First-principles data

Q: What does r²SCANh give for Ga1 Ge1 Na3 O5 (Pna21)?
A: The magnetic moment per atom is 0.00 μ_B/atom.

Q: What does r2SCAN give for Ba2 Co1 Nb1 O6 (Fm-3m)?
A: The calculated density is 6.91 g/cm³ and the cohesive energy of the solid is 5.93 eV atom⁻¹.

Q: What does r²SCAN+rVV10 give for Ga1 Mn3 O8 Tl1 (R-3m)?
A: The largest atomic magnetic moment is 2.55 Bohr magnetons, the saturation magnetization is 0.00 T and the ferromagnetic stabilization energy relative to the lowest competing magnetic order is -1 meV per magnetic atom.

Task: estimate the PBE result for Cs1 O3 S1 (P63mc).
Answer: calculated density 3.13 g/cm³, energy relative to competing phases 8 meV/atom and cohesive energy of the solid 4.28 eV atom⁻¹
Experimentally, Cs1 O3 S1 (hexagonal K1_2, P6322) has a density of 3.49 g/cm³.

Q: What does r2SCAN give for B1 Pt6 Rh2 (P63/mmc)?
A: The formation energy is -0.10 eV atom⁻¹.

Q: What does PBE give for thorium titanate (ThTi2O6) (C2/m)?
A: The magnetic moment per atom is 0.00 μ_B/atom.

Task: estimate the r2SCAN result for Pa3 Ru3 Th4 (Pnma).
Answer: cell volume per atom 25.6 Å³/atom

Q: What does HSE06 give for K2PoO3 (P31m)?
A: The formation energy is -1.26 eV atom⁻¹.

Q: What does r²SCAN+rVV10 give for F5 I1 Ru1 (P-1)?
A: The cell volume per atom is 17.0 Å³/atom.

Task: estimate the r²SCAN+rVV10 result for At3 Cr1 (R-3).
Answer: cell volume per atom 37.1 Å³/atom

Task: estimate the r²SCAN+D4 result for As3PTeS4 (P-1).
Answer: magnetic moment per atom 0.00 μ_B/atom

Task: estimate the HSE06 result for Au1 Cl6 Cu1 K2 (C2/m).
Answer: calculated bandgap energy 1.03 eV

Q: What does r2SCAN give for europium(II) thiosilicate (Eu2SiS4) (P21/m)?
A: The largest atomic magnetic moment is 6.88 Bohr magnetons, the saturation magnetization is 0.98 T and the ferromagnetic stabilization energy relative to the lowest competing magnetic order is 2 meV per magnetic atom.

Task: estimate the r²SCAN+rVV10 result for Al1 Cd1 F6 Li1 (P312).
Answer: magnetic moment per atom 0.00 μ_B/atom

Q: What does r2SCAN give for O6 Re2 Sn1 (C2/m)?
A: The cell volume per atom is 11.0 Å³/atom.

Task: estimate the r²SCAN+U result for Cl6 Ni1 Ru1 (P312).
Answer: magnetic moment per atom 0.00 μ_B/atom